Computed values

r2SCAN on r2SCAN+rVV10 geometries gives a free-standing (101)-oriented anatase TiO2 film (I41/amd, 6 cation layers thick) (2×1 cell, bare, doped with 2 Lu for Ti and 1 O vacancy per 39 Å² cell, dopants in the outermost cation layer) (remark: the same calculation in r2SCAN+rVV10 missed its lab check) a segregation energy from the film's middle (negative if favorable) of -0.124 eV per Lu.